{"compound": "Bi₃S₄", "space_group": "R3̄m, No. 166", "method": "r2SCAN+rVV10", "λ at the reflectance dip [nm]": 700, "minimum reflectance of the dip [%]": 26}
{"compound": "TlCuSn2S4", "space_group": "Cmcm", "method": "DFT-r2SCAN", "λ at the reflectance dip [nm]": 660, "minimum reflectance of the dip [%]": 23}
{"compound": "La3Pt2", "space_group": "R-3", "method": "DFT-r2SCAN", "λ at the reflectance dip [nm]": 410, "minimum reflectance of the dip [%]": 33}
{"compound": "MnAuZn₂", "space_group": "I4/mmm, No. 139", "method": "DFT-r2SCAN", "λ at the reflectance dip [nm]": 400, "minimum reflectance of the dip [%]": 40}
{"compound": "Nb2PdPt3", "space_group": "Pmm2", "method": "DFT-r2SCAN", "λ at the reflectance dip [nm]": 480, "minimum reflectance of the dip [%]": 52}
{"compound": "Mn₂VAl", "space_group": "Fm3̄m, No. 225", "method": "DFT-r2SCAN", "λ at the reflectance dip [nm]": 580, "minimum reflectance of the dip [%]": 43}
{"compound": "Zr₂MoPd", "space_group": "P4/mmm, No. 123", "method": "DFT-r2SCAN", "λ at the reflectance dip [nm]": 620, "minimum reflectance of the dip [%]": 56}
{"compound": "ZrTi2In", "space_group": "P4/mmm", "method": "DFT-r2SCAN", "λ at the reflectance dip [nm]": 420, "minimum reflectance of the dip [%]": 48}